Computed values

formula & symmetry & system & method & remark & result & expt. \\
\hline
Al7P3Sb3As & #1 & - & GGA-PBE & - & density 3.454 g/cm³; mean distance to the nearest neighbour 2.464 Å; lattice constant a 5.844 Å; lattice constant b 7.130 Å; lattice constant c 9.231 Å; mean distance from As to its 4 nearest neighbours 2.495 Å & - \\
HfZrN2 & I41/amd & neutral Zr vacancy, 32-atom cell & GGA-PBE & - & mean outward shift of the defect site's first shell of neighbours 0.055 Å; largest shift of a host atom 0.091 Å & - \\
PbSiGe2 & #31 & (100) slab, 10.5 Å thick film & GGA-PBE & - & mean distance to the nearest neighbour 2.510 Å; distance between the film's outermost nuclei 9.508 Å; shortest distance between two atoms 2.403 Å & - \\
scandium aluminum gallium arsenide Sc2AlGa3As6 & #157 & - & r2SCANh & doubtful: it includes the strain energy of another functional's geometry & energy of mixing from AlGaAs2 and ScGaAs2 in the P3m1 structure 12.65 meV/atom & - \\
ordered W0.5Mo0.5Te2 & #12 & - & rev-vdW-DF2 & - & energy of formation -0.15 eV/atom & - \\
Ta5SbAs3 & #8 & - & PET-OMAD-S (machine-learned potential) & - & shear modulus (Hill average) 68.49 GPa; Young's modulus (Hill average) 172.8 GPa; highest zone-centre vibration of the computed cell 258.6 cm⁻¹; energy of mixing from Ta5As4 and Ta5Sb4 in the I4/m structure -2.170 meV/atom; Poisson's ratio (Hill average) 0.262; longitudinal speed of sound in a polycrystal 4.142 km/s & - \\
PtZnSn2 intermetallic & #164 & Fe substitutional on Pt, 1 out of 9 & GGA-PBE & doubtful & net spin moment of the cell 2.126 μB; largest spin moment on one atom 2.020 μB & - \\
hafnium tantalum carbide HfTaC2 & #166 & neutral H in an interstitial position, 28-site supercell & r²SCAN & - & density of states within about 0.4 eV of the Fermi level 0.249 states/eV per atom & - \\
ordered ZnSe0.5S0.5 & #31 & - & PBE+U & - & calculated smallest direct gap 1.928 eV & - \\
2H-CdI2 & P-3m1 & - & GGA-PBE & - & hole mass (harmonic mean over directions) 0.674 m_e & - \\
ScZn3 intermetallic & #194 & (0001) slab, 8.6 Å thick film & GGA-PBE & - & density of states within about 0.2 eV of the Fermi level 0.416 states/eV per atom & - \\
ordered WGe0.4Si1.6 & #12 & - & GGA-PBE & - & energy of formation -0.24 eV/atom & - \\
CuBiSeO & #129 & (100) slab, 4.0 Å thick film & MACE-MPA-0 (machine-learned potential) & - & surface energy 0.29 J/m2 & - \\
ordered Ga0.5Al0.5P & #160 & - & GFN1-xTB (tight binding) & - & bulk modulus 68 GPa & - \\
O3-NaRhO2 & R-3m & (11-20) surface, 7.8 Å film & GGA-PBEsol & - & surface energy 1.92 J/m2 & - \\
15R-ZnS & R3m & neutral S vacancy (site 3 of 5), 40-atom cell, S-rich & GGA-PBEsol & - & defect formation energy 3.68 eV & - \\
scandium copper indium oxide ScCu3In2O6 & #12 & (010) slab, 4.9 Å thick film & GGA-PBEsol & - & ionization energy 4.66 eV & - \\
WTaS3Se & #156 & - & r2SCAN+D3(BJ) & - & lattice constant a 3.279 Å; lattice constant c 12.44 Å & - \\
CoAl (cobalt aluminide) & #187 & (11-20) slab, 4.1 Å thick film & GGA-PBEsol & - & net moment 0.39 μB/atom & - \\
MoTe2 (molybdenum ditelluride) & - & As substitutional on Te in a sheet, 12.5% As doping & GGA-PBEsol & doubtful: the moment doesn't fit the electron count, so bands are partly filled on this k-mesh & net spin moment of the cell 0.746 μB; largest spin moment on one atom 0.109 μB & - \\
sudburyite (PdSb) & P63/mmc & (11-20) surface, 12.3 Å film & GGA-PBE & - & work function 4.60 eV & - \\
α-quartz SiO2 & P3121 & (0001) surface, 12.7 Å film & GGA-PBE & - & calculated band gap 3.70 eV & bulk SiO2 (quartz, P3121): band gap 9.0 eV (approximate) \\
W2Mo intermetallic & #139 & (001) slab, 14.2 Å thick film & GGA-PBE & - & work function 3.39 eV & - \\
scandium niobium silicide ScNbSi2 & #31 & (100) slab, 3.7 Å thick film & GGA-PBE & - & ionization energy 4.09 eV & - \\
ordered Ba0.25Sr0.75 & #225 & neutral antisite Ba on the Sr sublattice (next to 4 Ba and 4 Sr), 32-atom supercell, Ba-rich conditions & r²SCAN & - & defect formation energy -0.01 eV & - \\
CoSi2 (cobalt disilicide) & - & thin (110)-oriented layer, ~9 Å thick & optB88-vdW & - & density of states within about 0.2 eV of the Fermi level 0.540 states/eV per atom & - \\
Sb4As3Br3 & #12 & - & PBE+D3(BJ) & - & volume 27.7 Å³/atom & - \\
Sc2O3 & R-3c & (0001) surface, 7.2 Å film & MACE-MPA-0 (machine-learned potential) & - & surface energy 1.24 J/m2 & - \\
WSiC2 & #156 & P substitutional on C (next to 4 Si), 1 out of 16 & GGA-PBEsol & - & density of states within about 0.4 eV of the Fermi level 0.321 states/eV per atom & - \\
RhGe & - & (100) film, about 9 Å thick, with Sb for the outermost Ge & DFT-LDA & - & density of states within about 0.2 eV of the Fermi level 0.758 states/eV per atom & - \\
Pb3S2Se & P-3m1 & Sb substituting for Pb (next to 3 S and 3 Se), 16.7% Sb & rev-vdW-DF2 & - & calculated gap between filled and empty levels 0.000 eV & - \\
yttrium scandium aluminum nitride YSc2Al2N5 & #71 & - & GGA-PBE & - & calculated band gap 0.58 eV & - \\